Calculated properties

HSE06-D3(BJ)//r2SCAN+rVV10 predicts that the reaction Co(CH3)* + Cl* → CoCl(CH3)(g) at the added Co atom (originally bonded to 4 Cl) on CoCl2(10-14) plus one CoCl2 unit (A = 1.49 nm² per surface cell) (remark: not checked against measurements; another spin state is close in energy) has an energy to desorb the etch product of 1.50 eV.